Q: What does LAK on r2SCAN geometries give for an H atom (neighbours In at 1.78 Å (which has 4 O), Ga at 1.88 Å (4 O); nearest O at 2.27 and 2.56 Å) at interstitial H (charge -1; as H on metal; nearest metals In at 1.8 Å, Ga at 1.9 Å, Ga at 2.5 Å, Ga at 2.8 Å and In at 3.8 Å) in non-crystalline InGaZnO4 formed by cooling at 3 kelvin per picosecond (remark: such values missed their lab check, which had only other elements; a learned potential made the glass; usually not the lowest form at this charge; includes a lasting rearrangement of the glass)?
A: The ²H quadrupole coupling constant C_Q is 0.061 MHz and the EFG tensor asymmetry is 0.30.

Q: What does r2SCAN give for an H atom (neighbours Zn at 1.72 Å (which has 3 O), In at 1.82 Å (4 O); nearest O at 2.47 and 2.65 Å) at interstitial H (charge -1; as H on metal; nearest metals Zn at 1.7 Å, In at 1.8 Å, Zn at 3.0 Å, In at 3.2 Å and In at 3.3 Å) in amorphous indium zinc oxide with an atomic In:Zn ratio of 2:1 (remark: such values missed their lab check, which had only other elements; a learned potential made the glass; usually not the lowest form at this charge)?
A: The ²H quadrupole coupling constant C_Q is 0.075 MHz and the EFG tensor asymmetry is 0.19.